{"formula": "ZrS2 monolayer supported on Sb(0001)", "xc": "r2SCAN+rVV10 with HSE06 band edges", "remark": "this method failed a lab check: a barrier's change between two contacts, against spectra", "electron barrier [eV]": 0.25, "hole barrier [eV]": 1.736}